Within rev-vdW-DF2, SiF adsorbed on Ir(111) (supercell area of 1.03 nm²) (remark: the surface itself rearranges) is found to have a Φ at 11.6 adsorbates per nm² of 5.99 eV and an average Bader charge per adsorbate at a coverage of 11.6 nm⁻² of 1.05 e.
An unsupported (0001) film with a thickness of 0.21 nm, made of Ru in P6<sub>3</sub>/mmc (number of atomic layers N = 1) was studied in PBEsol on rescaled r2SCAN geometries (remark: this method missed its lab check on elements' work functions), where its Φ equals 5.51 eV.
Within r2SCAN+rVV10, pseudomorphic Re/MgO(100) with a clean substrate surface (film thickness 1 ML) is found to have a surface work function of 4.75 eV, a minimum first-layer–substrate O distance of 2.10 Å, an atoms-in-molecules (AIM) charge per atom of the first layer of -0.16 e, a magnitude of the Hirshfeld spin moment per top-layer atom of 0.47 μ_B and a top-layer d-band center, ε<sub>d</sub> − E<sub>F</sub> of -0.77 eV.
A free-standing 1.05 nm thick (110) film of RuAl in Pm-3m (5 atomic layers, with 7.9 F atoms/nm² adsorbed in an ordered layer on the top face) was studied in DFT-r2SCAN (remark: this method missed its lab check on elements' work functions; magnetic here, unlike the bulk, perhaps spuriously), where its electron work function W, mean of the top and bottom sides equals 4.92 eV.
Within rev-vdW-DF2, Cl adatom overlayer on Si/Ti-terminated Ti<sub>5</sub>Si<sub>3</sub>(0001) (supercell area of 1.44 nm²) (remark: the program warned about an electronic state) is found to have a Φ at 0.7 adsorbates per nm² of 4.52 eV, an average Bader charge per adsorbate at a coverage of 0.7 nm⁻² of -0.73 e, a Φ at 2.8 adsorbates per nm² of 4.84 eV, an average Bader charge per adsorbate at a coverage of 2.8 nm⁻² of -0.68 e, a Φ at 11.1 adsorbates per nm² of 5.62 eV and an average Bader charge per adsorbate at a coverage of 11.1 nm⁻² of -0.62 e.
an adlayer of (CH3)3CN on Si-terminated NbSi2(10-12) (2.05 nm² cell) was studied in rev-vdW-DF2, where its Φ at 3.9 adsorbates per nm² equals 3.48 eV and its average Bader charge per adsorbate at a coverage of 3.9 nm⁻² equals -1.32 e.
Within rev-vdW-DF2, a layer of (CH<sub>3</sub>)<sub>3</sub>CN adsorbed on the nitrogen-terminated (10-11) face of epsilon-TaN (supercell area of 1.96 nm²) (remark: a forced packing, past saturation) is found to have a Φ at 4.1 adsorbates per nm² of 3.56 eV and an average Bader charge per adsorbate at a coverage of 4.1 nm⁻² of -0.84 e.
Al(100) + 6.3 F/nm² (adsorbed on the bare surface) (1.27 nm² supercell) was studied in r2SCAN+rVV10 (remark: a rebuilt layer, which a real surface needn't reach; this method missed its lab check on level shifts), where its electron work function equals 5.28 eV and its Δφ vs. the unmodified surface equals 0.86 eV.
Within rev-vdW-DF2, an adlayer of CN on Al-terminated γ-TiAl(110) (1.37 nm² cell) (remark: the surface itself rearranges; lies above a mixture of thinner and denser layers in rev-vdW-DF2) is found to have a Φ at 5.8 adsorbates per nm² of 4.31 eV, an average Bader charge per adsorbate at a coverage of 5.8 nm⁻² of -2.87 e, a Φ at 7.3 adsorbates per nm² of 4.37 eV and an average Bader charge per adsorbate at a coverage of 7.3 nm⁻² of -2.96 e.
NO adsorbed on Cu(111) (supercell area of 0.9 nm²) was studied in rev-vdW-DF2, where its Φ at 8.9 adsorbates per nm² equals 6.07 eV, its average Bader charge per adsorbate at a coverage of 8.9 nm⁻² equals -0.46 e, its Φ at 11.1 adsorbates per nm² equals 6.17 eV, its average Bader charge per adsorbate at a coverage of 11.1 nm⁻² equals -0.43 e, its Φ at 13.3 adsorbates per nm² equals 5.79 eV and its average Bader charge per adsorbate at a coverage of 13.3 nm⁻² equals -0.37 e.
CH<sub>3</sub>C adsorbed on Mo(110) (supercell area of 1.12 nm²) was studied in rev-vdW-DF2, where its Φ at 8.9 adsorbates per nm² equals 3.95 eV, its average Bader charge per adsorbate at a coverage of 8.9 nm⁻² equals -0.82 e, its Φ at 9.8 adsorbates per nm² equals 3.80 eV, its average Bader charge per adsorbate at a coverage of 9.8 nm⁻² equals -0.80 e, its Φ at 10.7 adsorbates per nm² equals 3.80 eV and its average Bader charge per adsorbate at a coverage of 10.7 nm⁻² equals -0.78 e.
An unsupported (010) film with a thickness of 0.91 nm, made of TiSi in Pnma (number of atomic layers N = 5) was studied in RPBE on rescaled r2SCAN geometries (remark: this method missed its lab check on elements' work functions), where its Φ equals 3.79 eV.
Within PBEsol on rescaled r2SCAN geometries, an unsupported (110) film with a thickness of 1.84 nm, made of CuAl<sub>2</sub> in I4/mcm (17 atomic layers, Al termination on both faces, as-cut d<sub>12</sub> = 1.35 Å to the subsurface Al layer, ordered F overlayer on the top face, coverage 4.9 atoms nm⁻²) (remark: this method missed its lab check on elements' work functions) is found to have an electron work function W, mean of the top and bottom sides of 4.34 eV.
Within rev-vdW-DF2, C adatom overlayer on Ni(111) (supercell area of 0.85 nm²) (remark: the surface itself rearranges) is found to have a Φ at 9.4 adsorbates per nm² of 5.17 eV and an average Bader charge per adsorbate at a coverage of 9.4 nm⁻² of -0.76 e.
Within DFT-r2SCAN, an unsupported (110) film with a thickness of 3.04 nm, made of NiAl in Pm-3m (15-atomic-layer slab, ordered N adsorption on the top side at a coverage of 8.6 × 10¹⁴ atoms/cm²) (remark: this method missed its lab check on elements' work functions; the adsorbed layer is unstable against desorbing as molecules) is found to have an electron work function W, mean of the top and bottom sides of 5.35 eV.
Within rev-vdW-DF2, an adlayer of NH on Rh(111) (1.01 nm² cell) is found to have a Φ at 7.9 adsorbates per nm² of 2.96 eV, an average Bader charge per adsorbate at a coverage of 7.9 nm⁻² of -0.53 e, a Φ at 9.9 adsorbates per nm² of 2.69 eV, an average Bader charge per adsorbate at a coverage of 9.9 nm⁻² of -0.53 e, a Φ at 13.9 adsorbates per nm² of 2.01 eV and an average Bader charge per adsorbate at a coverage of 13.9 nm⁻² of -0.53 e.
initially bare Pt(111), after adsorbing 7.5 Cl per nm² (0.80 nm² cell) was studied in r2SCAN+rVV10 (remark: r2SCAN+rVV10's magnetism here may be an artefact; this method missed its lab check on level shifts), where its electron work function equals 5.95 eV and its Δφ vs. the unmodified surface equals 0.16 eV.
a pseudomorphic Ag film on Ir(100) (θ = 2 ML) was studied in r2SCAN+rVV10, where its surface work function equals 4.32 eV, its minimum first-layer–substrate Ir distance equals 2.89 Å, its atoms-in-molecules (AIM) charge per atom of the first layer equals 0.10 e, its magnitude of the Hirshfeld spin moment per top-layer atom equals 0.00 μ_B and its top-layer d-band center, ε<sub>d</sub> − E<sub>F</sub> equals -4.53 eV.
surface-bound CH<sub>3</sub> on the mixed Al/Sc-terminated (111) plane of Al<sub>3</sub>Sc (supercell area of 1.16 nm²) was studied in rev-vdW-DF2, where its Φ at 6.9 adsorbates per nm² equals 3.52 eV, its average Bader charge per adsorbate at a coverage of 6.9 nm⁻² equals -0.75 e, its Φ at 8.6 adsorbates per nm² equals 3.47 eV, its average Bader charge per adsorbate at a coverage of 8.6 nm⁻² equals -0.74 e, its Φ at 10.3 adsorbates per nm² equals 3.41 eV and its average Bader charge per adsorbate at a coverage of 10.3 nm⁻² equals -0.73 e.
Within DFT-r2SCAN, an unsupported (100) film with a thickness of 0.23 nm, made of ZrN in Fm-3m (number of atomic layers N = 1) (remark: this method missed its lab check on elements' work functions) is found to have a Φ of 3.77 eV.
an adlayer of atomic Cl on Co/Si-terminated CoSi2(110) (1.21 nm² cell) was studied in rev-vdW-DF2, where its Φ at 10.7 adsorbates per nm² equals 5.57 eV, its average Bader charge per adsorbate at a coverage of 10.7 nm⁻² equals -0.60 e, its Φ at 13.2 adsorbates per nm² equals 5.50 eV and its average Bader charge per adsorbate at a coverage of 13.2 nm⁻² equals -0.59 e.
Within rev-vdW-DF2, Cl adatom overlayer on Al/Rh-terminated RhAl(110) (supercell area of 1.01 nm²) is found to have a Φ at 8.9 adsorbates per nm² of 6.01 eV, an average Bader charge per adsorbate at a coverage of 8.9 nm⁻² of -0.66 e, a Φ at 11.9 adsorbates per nm² of 5.87 eV and an average Bader charge per adsorbate at a coverage of 11.9 nm⁻² of -0.57 e.
Within r2SCAN+rVV10, pseudomorphic Ru/TiC(100) with a clean substrate surface (θ = 3 ML) is found to have a surface work function of 4.26 eV, a minimum first-layer–substrate C distance of 1.97 Å, an atoms-in-molecules (AIM) charge per atom of the first layer of -0.10 e, a magnitude of the Hirshfeld spin moment per top-layer atom of 1.20 μ_B and a top-layer d-band center, ε<sub>d</sub> − E<sub>F</sub> of -1.30 eV.
Within rev-vdW-DF2, an adlayer of atomic C on Si-terminated tetragonal MoSi2(112) (1.24 nm² cell) (remark: the surface itself rearranges) is found to have a Φ at 2.4 adsorbates per nm² of 4.65 eV, an average Bader charge per adsorbate at a coverage of 2.4 nm⁻² of -2.09 e, a Φ at 4.8 adsorbates per nm² of 5.02 eV and an average Bader charge per adsorbate at a coverage of 4.8 nm⁻² of -2.12 e.
Within rev-vdW-DF2, a layer of C adatoms on C54-TiSi<sub>2</sub>(131) with Si/Ti termination (lattice constants a < b < c) (supercell area of 1.11 nm²) (remark: the surface itself rearranges; may be far too high, as forms that rebuild the surface were set aside) is found to have a Φ at 10.0 adsorbates per nm² of 4.96 eV and an average Bader charge per adsorbate at a coverage of 10.0 nm⁻² of -2.29 e.
a pseudomorphic Mg film on W(100) (θ = 3 ML) was studied in r2SCAN+rVV10 (remark: the slab's magnetism may be an artefact), where its surface work function equals 3.62 eV, its minimum first-layer–substrate W distance equals 2.85 Å and its magnitude of the Hirshfeld spin moment per top-layer atom equals 0.00 μ_B.
Within r2SCAN+rVV10, pseudomorphic Nb on V(100) (1 monolayer) (remark: the slab's magnetism may be an artefact) is found to have a surface work function of 4.33 eV, a minimum first-layer–substrate V distance of 2.58 Å, an atoms-in-molecules (AIM) charge per atom of the first layer of -0.22 e, a magnitude of the Hirshfeld spin moment per top-layer atom of 0.01 μ_B and a top-layer d-band center, ε<sub>d</sub> − E<sub>F</sub> of 0.68 eV.
Within DFT-r2SCAN, an unsupported (10-10) film with a thickness of 1.77 nm, made of WC in P-6m2 (14 atomic layers thick, inequivalent surfaces, C termination on top) (remark: this method missed its lab check on elements' work functions; magnetic here, unlike the bulk, perhaps spuriously) is found to have an electron work function W, mean of the top and bottom sides of 5.41 eV.
An unsupported (001) film with a thickness of 0.84 nm, made of NiSi in Pnma (atomic layers: 12, termination: Si on Ni (both surfaces), as-cut outer layer spacing: 0.59 Å, adsorbate: O (ordered, top surface), coverage: 5.9 atoms/nm²) was studied in PBEsol on rescaled r2SCAN geometries (remark: this method missed its lab check on elements' work functions), where its electron work function W, mean of the top and bottom sides equals 4.93 eV.
an adlayer of atomic N on W(110) (1.14 nm² cell) was studied in rev-vdW-DF2 (remark: the surface itself rearranges), where its Φ at 14.9 adsorbates per nm² equals 6.07 eV, its average Bader charge per adsorbate at a coverage of 14.9 nm⁻² equals -1.26 e, its Φ at 15.8 adsorbates per nm² equals 6.07 eV and its average Bader charge per adsorbate at a coverage of 15.8 nm⁻² equals -1.26 e.
Within DFT-r2SCAN, an unsupported (100) film with a thickness of 0.55 nm, made of IrSi in Pnma (slab of 6 atomic layers cleaved to leave Si 1.00 Å above the underlying Ir plane on each face) (remark: this method missed its lab check on elements' work functions) is found to have a Φ of 5.20 eV.
I-adsorbed RhSi(011) (MnP-type, Si-terminated, axes b < a < c) (supercell area of 1.58 nm²) was studied in rev-vdW-DF2, where its Φ at 0.6 adsorbates per nm² equals 4.83 eV, its average Bader charge per adsorbate at a coverage of 0.6 nm⁻² equals -0.20 e, its Φ at 2.5 adsorbates per nm² equals 5.13 eV, its average Bader charge per adsorbate at a coverage of 2.5 nm⁻² equals -0.34 e, its Φ at 3.8 adsorbates per nm² equals 5.27 eV and its average Bader charge per adsorbate at a coverage of 3.8 nm⁻² equals -0.34 e.